Computed values

FeCoPt (Imm2) by EAM (force field) -> min. optical phonon freq. at Γ (imag. as negative) 107.9 cm⁻¹
ordered Ga1.5Al1.5N2As (P1), Si incorporated on the N sublattice (Si_N) (site 3 of 4), 1 of 8 replaced by PBE (remark: doubtful) -> lattice constant c 8.978 Å, doped-site bond distance d_avg, averaged over the 4 nearest neighbours 2.341 Å
TaCo2Cu (P3m1) by PBEsol -> average DOS within approximately ±0.2 eV of the Fermi level 0.962 states/eV per atom, average vF 2.840 10⁵ m/s, spin polarization near the Fermi level -47.22 %, largest local spin magnetic moment μ_spin 1.719 μ_B
CoTi (Pm-3m) by EAM (force field) -> V/N 14 Å^3/atom
CsCl-type SiCo (Pm-3m), (110) facet, 9.8 Å thick layer by PBEsol -> net magnetic moment μ 0.2 μB/atom
ordered In0.25Ga0.75Sb (R3m), Se incorporated on the Sb sublattice (Se_Sb) (site 2 of 4), 1 of 16 replaced by r²SCAN+SOC (remark: doubtful: it includes the strain energy of another functional's geometry) -> substitution energy E_sub 0.0 eV
CoFe, thin (110)-oriented layer, ~8 Å thick, outermost Fe replaced by Al by LDA -> net magnetic moment μ 1.2 μB/atom
GeSSe (P3m1), 2D sheet, 1 layer thick by RPBE+D3 -> formation energy -0.1 eV/atom
hcp Cd (P63/mmc), (0001) surface, 22.6 Å film by MACE-MPA-0 (machine-learned potential) -> surface energy γ 0.2 J/m² [lab value: Cd (phase not stated): mean surface energy 0.67 J/m² (573 K)]
ordered PdGe0.5Si0.5 (Pmma), (100) facet, 9.8 Å thick layer by PBE -> surface energy γ 0.6 J/m²
Ga2AlAs3 (P1), Cd incorporated on the Ga sublattice (Cd_Ga) (site 4 of 4), 1 of 8 replaced by LDA -> theoretical occupied-unoccupied gap 0.000 eV
KLiNb2O6 (C2) by SevenNet-l3i5 (machine-learned potential) -> maximum phonon frequency at Γ (simulation cell) 715.4 cm⁻¹
C15 ZrV2 (Fd-3m), neutral vanadium-on-Zr antisite, in the vanadium-rich limit, using a cell of 24 atoms by PET-OMAD-S (machine-learned potential) -> formation energy E_f 0.6 eV
ZnSiN2 (zinc silicon nitride) (R3m), (11-20) facet, 6.1 Å thick layer by optB88-vdW (remark: doubtful: it includes the strain energy of another functional's geometry) -> surface energy γ 1.5 J/m²
tetragonal zirconium oxide, neutral missing O atom (v_O), in the oxygen-rich limit, using a cell of 24 atoms by PBEsol -> formation energy E_f 6.0 eV
Cu3In2AlO6 (C2/m) by MACE-MPA-0 (machine-learned potential) -> min. optical phonon freq. at Γ (imag. as negative) 76.09 cm⁻¹
KYS2 (R-3m), (11-20) facet, 6.1 Å thick layer by r2SCAN -> electron affinity 2.3 eV
α-cristobalite silicon dioxide, (001) facet, 8.8 Å thick layer by HSE06@PBE -> E_vac − E_VBM 9.5 eV [lab value: SiO2 (amorphous): ionisation energy 9.4 eV]
Cu3Al5 (Pmm2), neutral missing Al atom (v_Al) (site 2 of 4), periodic cell with 32 atoms by PBE -> average displacement of first-nearest-neighbor atoms away from the defect site -0.052 Å, largest displacement magnitude among host-lattice atoms 0.396 Å
Al2NP (P3m1), (11-20) facet, 3.5 Å thick layer by rSCAN -> electron affinity 3.1 eV
Sn4TeS3Se4 (P3m1), sheet, 1 layer by optB86b-vdW -> reciprocal of the direction-averaged inverse hole effective mass 0.428 mₑ
WS2 (tungsten disulphide), neutral S-on-W antisite (S_W) in a sheet, in the tungsten-rich limit, using a cell of 36 atoms by PBEsol -> formation energy E_f 7.4 eV
Co2HfSi2 (I4/mmm), As incorporated on the Si sublattice (As_Si), 1 of 10 replaced by rSCAN -> average DOS within approximately ±0.4 eV of the Fermi level 0.502 states/eV per atom
CdZn3S4 (Amm2) by r²SCAN+D3(BJ) -> formation energy -0.9 eV/atom